Computed values

1. second transition state in the aqueous cleavage of the Si-H bond of Si(SiH3)3-H (a cluster model of silicon) by F⁻, 1 further explicit water, etchant at 1 mol/L, associative path; at this point: Si-H breaks and H transfer: ωB97M-V/SMD//B3LYP-D4 Si(central)–H(leaving) Wiberg index 0.05, charge of the central Si in Knizia's intrinsic atomic orbital scheme 0.52 e, leaving H atom charge (IAO) -0.14 e
2. the second transition state in the aqueous cleavage of the Si-H bond of SiF3-H by NH2O⁻, 3 further explicit waters, etchant at 1 mol/L, associative path; at this point: Si-O forms: ωB97M-V/SMD//B3LYP-D4 Si(central)–H(leaving) Wiberg index 0.78, charge of the central Si in Knizia's intrinsic atomic orbital scheme 1.75 e, leaving H atom charge (IAO) -0.29 e, WBI of the forming Si–O bond 0.06
3. the second transition state in the aqueous cleavage of the Si-H bond of Si(SiH3)3-H (a cluster model of silicon) by HF2⁻, 4 further explicit waters, etchant at 1 mol/L, associative path; at this point: Si-H breaks and H transfer: ωB97M-V/SMD//B3LYP-D4 Si(central)–H(leaving) Wiberg index 0.26, charge of the central Si in Knizia's intrinsic atomic orbital scheme 0.40 e, leaving H atom charge (IAO) -0.26 e
4. first transition state in the aqueous cleavage of the Si-H bond of Si(OH)-H on an edge of a ten-atom cage cut from silicon and capped with H, as on a (100) face (a cluster model of silicon) by HF with H3O⁺, 3 further explicit waters, etchant at 1 mol/L, its parts already together, associative path; at this point: Si-F forms and H transfer: ωB97M-V/SMD//B3LYP-D4 Si(central)–H(leaving) Wiberg index 0.93, charge of the central Si in Knizia's intrinsic atomic orbital scheme 0.65 e, leaving H atom charge (IAO) -0.12 e, WBI of the forming Si–F bond 0.17